Computed values

One Kr atom in porous organosilicate glass (SiCOH) with a CH3:Si ratio of 2:3 (Si₂₇C₁₈O₄₅H₅₄ model) (single-cell bottleneck, center-to-nearest-atom distance 2.69 Å in the pristine glass, closest approach 2.78 Å between Kr and H) was studied in r2SCAN+rVV10 (remark: not checked against measurements; the glass is a bond-switching model), where its barrier to permeation (highest point of the easiest path through the glass, relative to the free gas) equals -0.14 eV, its barrier to diffusion (highest point of the easiest path through the glass, relative to the lowest site) equals 0.11 eV and its zero-point correction to the barrier to permeation equals 0.01 eV.
Within r2SCAN+rVV10, one CH4 molecule in a-SiO₂ (at the bottleneck of one simulation cell, within a ring of 7 Si and 7 O, centered 2.02 Å from the nearest atom of the unperturbed glass, shortest contact H···O 1.96 Å) (remark: not checked against measurements; a learned potential made the glass) is found to have a barrier to permeation (highest point of the easiest path through the glass, relative to the free gas) of 1.43 eV, a barrier to diffusion (highest point of the easiest path through the glass, relative to the lowest site) of 1.72 eV and a zero-point correction to the barrier to permeation of 0.14 eV.
Within rev-vdW-DF2 on r2SCAN+rVV10 geometries, one Ne atom in hydrogenated amorphous SiCN with 39 atomic percent hydrogen (simulated as Si₃₆N₂₂C₂₈H₅₄) (single-cell bottleneck, center-to-nearest-atom distance 1.96 Å in the pristine glass, closest approach 2.19 Å between Ne and H) (remark: not checked against measurements; the glass is a bond-switching model) is found to have a barrier to permeation (highest point of the easiest path through the glass, relative to the free gas) of 0.21 eV and a barrier to diffusion (highest point of the easiest path through the glass, relative to the lowest site) of 0.28 eV.
Within PBE0-D3(BJ) on r2SCAN+rVV10 geometries, one Cl2 molecule in a-Si₄O₅N₂ (remark: not checked against measurements; a learned potential made the glass; for the intact gas, which may also react with the glass) is found to have a barrier to permeation (highest point of the easiest path through the glass, relative to the free gas, median over 5 cells) of 2.57 eV and a barrier to diffusion (highest point of the easiest path through the glass, relative to the lowest site, median over 5 cells) of 3.05 eV.